First-principles data

r²SCAN run on VS (space group Pnma), ε = +1.6% along [100], all other strain components zero finished: average nearest-neighbor distance = 2.336 Å, d_min(V–first shell) = 2.336 Å, d_max from V to its first coordination shell = 2.541 Å
r²SCAN run on Co₄Al₃Si (space group R3), sheared by +5.4% between the [11̄00] and [0001] axes finished: average nearest-neighbor distance = 2.311 Å, d_min(Al–first shell) = 2.342 Å, d_max from Al to its first coordination shell = 2.885 Å
r²SCAN run on MnP-type NiSi (space group Pnma), sheared by +4.5% between the [001] and [010] axes finished: average nearest-neighbor distance = 2.264 Å, d_min(Ni–first shell) = 2.264 Å, d_max from Ni to its first coordination shell = 2.770 Å
r²SCAN run on Sc₄ZrO (space group C2/c), ε = +4.5% along [100], all other strain components zero finished: average nearest-neighbor distance = 2.429 Å, d_min(Sc–first shell) = 2.232 Å, d_max from Sc to its first coordination shell = 2.317 Å
r²SCAN run on Ba₂CdB₂O₆ (space group R3̄m), constrained to the Ba₂MgB₂O₆ lattice finished: average nearest-neighbor distance = 1.693 Å, mean Cd-site bond distance (CN = 6) = 2.224 Å
r²SCAN run on TaPt₅ (space group P6̄2m), constrained to the TaAu₅ lattice finished: average nearest-neighbor distance = 2.866 Å, mean Pt-site bond distance (CN = 12) = 2.907 Å
r²SCAN run on TiC (space group P6̄m2), constrained to the MoC lattice finished: average nearest-neighbor distance = 2.196 Å, mean Ti-site bond distance (CN = 6) = 2.196 Å
r²SCAN run on MgCdC2O6 (space group R-3), on the lattice of MgFeC2O6 finished: average nearest-neighbor distance = 1.448 Å, mean Cd-site bond distance (CN = 6) = 2.247 Å
r²SCAN run on MgAl3 (space group I4/mmm), on the lattice of VAl3 finished: average nearest-neighbor distance = 2.646 Å, mean Mg-site bond distance (CN = 12) = 2.737 Å
r²SCAN run on MnPdN₂ (space group I4̄2d), ε = -3.6% along [100], all other strain components zero finished: average nearest-neighbor distance = 1.833 Å, d_min(N–first shell) = 1.750 Å, d_max from N to its first coordination shell = 1.766 Å
r²SCAN run on SrRhHgGa₂ (space group P4/mmm), constrained to the SrCoHgGa₂ lattice finished: average nearest-neighbor distance = 2.533 Å, mean Rh-site bond distance (CN = 6) = 2.376 Å
r²SCAN run on Sr₂Y₂O₅ (space group P4/mmm), constrained to the Sr₂Sc₂O₅ lattice finished: average nearest-neighbor distance = 2.209 Å, mean Y-site bond distance (CN = 5) = 2.074 Å